compound  symmetry  system  method  result
C1 Ge2 Sn3(11-20) surface  P3m1  film thickness 4.1 Å  DFT (r2SCAN)  calculated band gap E_g 0.59 eV
Al2 Ga3 In1 N6  Cm  -  MACE-MPA-0 (machine-learned potential)  arithmetic mean of the Voigt and Reuss shear moduli 97.37 GPa; Young's modulus (Voigt–Reuss–Hill average) 243.5 GPa; maximum zone-centre phonon frequency ω_max of the modelled cell 740.2 cm^-1; enthalpy of mixing ΔH_mix from the Cm end members InGa5N6 and InAl5N6 -5.008 meV atom⁻¹; Poisson's ratio (Hill) 0.250; Vickers hardness (empirical model) 14.70 GPa